{"formula": "interstitial O near the a-Al2O3/a-InGaZn4O7 interface", "case": "0.6 Å from interface 2 on the amorphous InGaZn4O7 side, bonds to 1 In, 1 O, 1 Zn in charge state 0 and to 1 Al, 2 In, 1 Zn in charge state -2", "xc": "HSE06", "remark": "one site in one model; a metastable level; not converged with the cell's size; this method missed its lab check", "ε_vert(-1→-2) − E_VBM(a-InGaZn4O7) [eV]": 3.20, "E(q = -2, geometry of q = -1) − E(q = -2, relaxed geometry) [eV]": 1.79, "offset ΔQ of the potential energy minima in the configuration coordinate diagram, -1/-2 [amu^½ Å]": 3.7}
{"formula": "interstitial O near the a-HfO2/a-InGaZn4O7 interface", "case": "a-HfO2 side, 1.9 Å from interface 1, nearest neighbors 2 Hf and 1 O (q = +2), 4 Hf (q = -2)", "xc": "HSE06", "remark": "one site in one model; this method missed its lab check", "ε_vert(+1→0) − E_VBM(a-InGaZn4O7) [eV]": 2.87, "E(q = 0, geometry of q = +1) − E(q = 0, relaxed geometry) [eV]": 1.72, "offset ΔQ of the potential energy minima in the configuration coordinate diagram, +1/0 [amu^½ Å]": 5.9}